First-principles data

Task: estimate the r2SCAN+rVV10 result for the band of the antisymmetric Si-N stretch of N bonded to Hf and three Si (mixed with the skeletal bend at Si bonded to four N; the higher in wavenumber of 2 such; 4 modes per cell) at the reacting site after the step N-Hf(NH2)(NMe2)2* + NH3 → N-Hf(NH2)2(NMe2)* + HNMe2 (earlier: Hf(NMe2)4 binds at N-H and loses NMe2 as HNMe2, then NH3 replaces the grafted group's NMe2 with NH2, releasing HNMe2) on β-Si<sub>3</sub>N<sub>4</sub>(0001) with 6.0 NH<sub>2</sub>/nm² and 6.0 NH/nm² (cell area 1.5 nm²) (remark: such values missed their lab check in r2SCAN+rVV10; the product may have lower forms).
Answer: harmonic wavenumber (intensity-weighted mean) 949 cm-1 and harmonic wavenumber with D in place of H 896 cm-1

Task: estimate the r2SCAN result for an Al substitutional on C (AlC) in 4H-SiC (k-type C site, M = 1 μB (q = +2), M = 2 μB (q = +1), metastable structure at q = +1) (remark: the same atoms are lower as another defect; the spin is unsure).
Answer: mass-weighted displacement ΔQ between the charge states (+2/+1) 4.06 amu^½ Å and largest displacement of an atom between the charge states (+2/+1) 0.54 Å

Q: What does transition-state theory on PBEsol give for a single Cu adatom at a triangular-microfacet step edge (B step) on the (0001) face of Zr (remark: the same calculation in r2SCAN+rVV10 missed its lab check on barriers)?
A: The rate per path of hopping along the step's foot (25 °C) is 3.9e+08 s⁻¹, the rate per path of hopping along the step's foot (100 °C) is 2.1e+09 s⁻¹, the rate per path of hopping along the step's foot (250 °C) is 1.4e+10 s⁻¹ and the rate per path of hopping along the step's foot (400 °C) is 4.1e+10 s⁻¹.

Q: What does ωB97M-V/C-PCM//B3LYP-D4 give for the aqueous cleavage of the B-O bond of B(OH)F-OSi(OH)3 (a cluster model of borosilicate glass) by F⁻ with NH4⁺ (associative mechanism, 3 additional explicit waters, preformed etchant complex at 1 mol/L) (remark: this method missed its lab check; no saddle was found, so a constrained structure stands in for it)?
A: The Gibbs energy of the third transition state relative to the separated reactants (B-O breaks, 25 °C) is 46.7 kJ/mol.

Task: estimate the HISS result for an O dangling bond (backed by two Al) near the interface of amorphous Al<sub>2</sub>O<sub>3</sub> on monolayer MoS<sub>2</sub> (1.7 Å into the amorphous Al2O3 from interface 1, total charge 0, reaction: O-H + H′2 → O-H′ + HH′) (remark: one path at one site in one model; an end point may not be fully relaxed; not checked against measurements).
Answer: reverse barrier 1.27 eV

Task: estimate the LDA on r2SCAN+rVV10 geometries result for a free-standing (101)-oriented anatase TiO<sub>2</sub> film (I41/amd, 6 cation layers thick) (2x1 cell, bare film, Sr-doped at 1 Ti sites with 1 O vacancy, cell area 39 Å², dopants in the 2nd cation layer) (remark: the same calculation in r2SCAN+rVV10 missed its lab check).
Answer: segregation energy from the film's middle (negative if favorable) -0.471 eV per Sr

Task: estimate the HSE06 on r2SCAN geometries result for a Zn atom (bonded to 5 O and 1 H; to 5 O without the defect; 2.05 Å from the defect) at an O vacancy with one H 2.4 Å away (charge -1; as H on metal; the missing O was bonded to 4 Zn; the metals nearest to the vacant site are Zn at 1.6 Å, Zn at 1.6 Å, Zn at 1.8 Å, Zn at 2.3 Å and Zn at 3.2 Å) in a-GaZnO (Ga:Zn = 1:5) (remark: such values missed their lab check; a learned potential made the glass; the structure isn't a minimum in HSE06; it may ionize in a larger cell; metals trap two of the electrons, and in HSE06 such forms are almost never as stable as charge +1; the sign means little, as η is near 1).
Answer: quadrupole coupling C_Q of ⁶⁷Zn 10.0 MHz

Task: estimate the PBEsol result for the band of the wag of H bonded to Ru and Si (2 modes per cell) at the reacting site after the step SiH3(NiPr2) → SiH3* + NiPr2* on bare Ru(0001) surface (cell area 1.0 nm²) (remark: such values missed their lab check in r2SCAN+rVV10; the product may have lower forms).
Answer: harmonic wavenumber (intensity-weighted mean) 444 cm-1

Q: What does HSE06 ΔSCF on r2SCAN+rVV10 geometries give for a surface Ga atom (bonded to 3 N, and to C of the adsorbate; level with the adsorbate-free surface's top heavy atom; one of 2 alike) beside intact adsorbed MgCp2 on clean (10-10)-oriented GaN surface (coverage 1.01 × 10¹⁴ cm⁻²) (remark: its lab check passed, but had no case like this; partly dissociated, with a bond stretched by over 18%)?
A: The core-level Ga 2p3/2 binding-energy shift (relative to the substrate's own line) is 0.19 eV.

Q: What does r2SCAN on r2SCAN+rVV10 geometries give for a C atom (in a molecule with no bond to the surface; bonded to 3 H and Si; one of 2 alike) of intact adsorbed SiMe2(OMe)2 on α-cristobalite SiO<sub>2</sub>(101) slab with single (Q3) silanols at a coverage of 4.9 nm⁻² (coverage 0.61 × 10¹⁴ cm⁻²)?
A: The Bader charge of C (ground state) is -0.71 e, the Bader charge of C (with the core hole, counting its charge) is -1.41 e, the adsorbate's gain of Bader electrons with the core hole (which overstates the charge transfer) is 0.05 and the range of the initial-state C 1s shifts over the like atoms (highest less lowest) is 0.29 eV.

Q: What does harmonic transition-state theory on r2SCAN+rVV10//rev-vdW-DF2 give for CH<sub>3</sub>CH<sub>2</sub>CH<sub>2</sub>CH<sub>2</sub>* → CH<sub>3</sub>CH<sub>2</sub>CH<sub>2</sub>CH* + H* on Rh(100) (remark: the same calculation in rev-vdW-DF2 missed its lab check on barriers)?
A: The log10 of the forward rate constant in s⁻¹ (200 °C) is 10.9, the log10 of the forward rate constant in s⁻¹ (300 °C) is 11.3, the log10 of the forward rate constant in s⁻¹ (400 °C) is 11.6 and the log10 of the backward rate constant in s⁻¹ (300 °C, per site at unit coverages) is 6.5.

Task: estimate the r2SCAN result for brittle cleavage along a (100) sheet of Ru solutes occupying Cu lattice sites in Cu (#225) (Γ_Ru = 3.92 nm⁻² (1 per 4 primitive 2D cells), cell charge q = 0, cleavage between atomic planes spaced by 1.79 Å, pre-cleavage state with Ru in the host) (remark: estimated from the stress that remains).
Answer: expansion normal to the sheet 0.08 Å